| Formula | System | Method | Remark | Mean bond length of NH3 bound to 1 cation (at the surface) [Å] | Mean Bader charge of NH3 bound to 1 cation (at the surface) [e] | Mean bond length of O bound to 2 cations (at the surface) [Å] | Mean Bader charge of O bound to 2 cations (at the surface) [e] | Mean bond length of O bound to 3 cations (at the surface) [Å] | Mean Bader charge of O bound to 3 cations (at the surface) [e] |
|---|---|---|---|---|---|---|---|---|---|
| freestanding rutile-type TiO2 (P42/mnm) nanosheet with (101) faces and a thickness of 6 cation layers | 2×1 cell, with 1 NH3 taken up on each face per 50 Å² cell | r2SCAN+rVV10 | not checked against measurements | 2.19 | 0.10 | 1.85 | -1.12 | 2.01 | -1.21 |